Computed values

With r2SCAN with HSE06 band edges, we obtain for substitutional F on the O site in La5O2NS4 (C2/m) (site 4i at 0.5 0 0.09) (remark: further charges may be stable) an ε(1+/0) − Ev of 2.23 eV. Calculations on the vacancy–Ca complex (V_{O}–Ca_{La}) in rhombohedral LaAlO3 (R-3c) with PBE0 (remark: a level of Ca_La–v_O may be missing) yield an ε(2+/1+) − Ev of 0.40 eV, an ε(1+/0) − Ev of 4.19 eV and an ε(0/1-) − Ev of 4.53 eV. Calculations on Sr on In's site in zinc-blende InAs (F-43m) with HSE06 yield an ε(0/1-) − Ev of 0.33 eV and an Ec − ε(0/1-) of 0.09 eV. Calculations on a N antisite on the B site in Sr2BN2F (Pnma) with r2SCAN with HSE06 band edges (remark: further charges may be stable) yield an ε(2+/0) − Ev of 1.30 eV and an Ec − ε(2+/0) of 2.44 eV. Calculations on substitutional C on the Bi site in Sr3BiN (Pm-3m) with HSE06 yield an ε(1+/0) − Ev of 0.13 eV, an Ec − ε(1+/0) of 0.79 eV, an ε(0/1-) − Ev of 0.46 eV and an Ec − ε(0/1-) of 0.46 eV. Calculations on a H interstitial in ZrGeTe4 (Cmc21) with HSE06 yield an ε(1+/1-) − Ev of 0.21 eV and an Ec − ε(1+/1-) of 0.53 eV. Calculations on substitutional Cr on the Sb site in K2AgSb3O9 (Pn-3) with HSE06 yield an ε(1+/0) − Ev of 0.22 eV and an Ec − ε(1+/0) of 2.70 eV. With r2SCAN with HSE06 band edges, we obtain for interstitial B in calcite-type InBO3 (R-3c) (remark: further charges may be stable) an ε(3+/1+) − Ev of 2.58 eV and an Ec − ε(3+/1+) of 2.12 eV. Calculations on a S antisite on the W site in rhombohedral WS2 with HSE06 yield an ε(0/1-) − Ev of 0.75 eV, an Ec − ε(0/1-) of 0.85 eV, an ε(1-/2-) − Ev of 1.35 eV and an Ec − ε(1-/2-) of 0.26 eV. With r2SCAN with HSE06 band edges, we obtain for substitutional S on the F site in Al2Sn(BO3)2F2 (I41/amd) an ε(2+/1+) − Ev of 0.18 eV. With HSE06, we obtain for the O self-interstitial in Al2Ge2O7 (C2/c) an ε(2+/1+) − Ev of 0.57 eV and an Ec − ε(2+/1+) of 5.06 eV. With HSE06, we obtain for a Sm-site vacancy in K3Sm(PO4)2 (P21/m) (remark: By its imaginary polar vibration the perfect crystal would distort at 0 K, and these numbers are for the undistorted form; 4f levels left out) an ε(1-/2-) − Ev of 0.83 eV and an Ec − ε(1-/2-) of 6.01 eV.